Computed values

formula  space group  functional  bulk modulus [GPa]  measured
MoW2Nb  F-43m  HSE  281  -
Al2BaC2  P-3m1  GGA-PBEsol  111  -
K3Rb3TeS2Se3  R3  GGA-PBEsol  16  -
PbRh4Mg4Si3  I4mm  PET-MAD-S 1.6 (machine-learned potential)  94  -
HgMgNaSb  F-43m  PET-OMAD-S (machine-learned potential)  37  -
BaAuIn2Ge  I4mm  SevenNet-0 (machine-learned potential)  39  -
InP (indium(III) phosphide)  Cmc21  GGA-PBEsol  67  InP (cubic, F-43m): bulk modulus = 71 GPa
AlInBSb3  Pmn21  PET-OMAD-S (machine-learned potential)  56  -